Simulation summary

At the HSE06 level, SrMoIr (P4/nmm, No. 129) shows a c$_{33}$ of 63.31 GPa, a c$_{44}$ of 29.00 GPa, a Poisson's ratio (Voigt–Reuss–Hill average) of 0.318, a longitudinal acoustic velocity (polycrystalline average) of 3.672 km s⁻¹, a speed of sound (shear waves, polycrystal) of 1.899 km s⁻¹ and a θ$_D$^el of 219.1 K.

At the HSE06 level, SrMgAg$_5$ (I-4m2, No. 119) shows a c$_{33}$ of 103.6 GPa, a c$_{44}$ of 17.79 GPa, a Poisson's ratio (Voigt–Reuss–Hill average) of 0.347, a longitudinal acoustic velocity (polycrystalline average) of 3.368 km s⁻¹, a speed of sound (shear waves, polycrystal) of 1.632 km s⁻¹ and a θ$_D$^el of 196.9 K.

At the PBEsol level, Ta$_2$Ti$_3$Ni (R-3m, No. 166) shows a c$_{33}$ of 263.2 GPa, a c$_{44}$ of 78.05 GPa, a Drude ħω_p (rms average over x, y and z) of 3.079 eV, a bare in-plane plasma frequency ω$_p$,ab of 2.816 eV, a bare c-axis plasma frequency ω$_p$,c of 3.545 eV and a directionally averaged resistivity–mean free path product of 12.95 10⁻¹⁶ Ω m².

At the PBEsol level, Sc$_2$Cd$_2$C (R-3m, No. 166) shows a c$_{33}$ of 124.5 GPa, a c$_{44}$ of 28.24 GPa, a Drude ħω_p (rms average over x, y and z) of 4.104 eV, a bare in-plane plasma frequency ω$_p$,ab of 4.497 eV, a bare c-axis plasma frequency ω$_p$,c of 3.177 eV and a directionally averaged resistivity–mean free path product of 14.73 10⁻¹⁶ Ω m².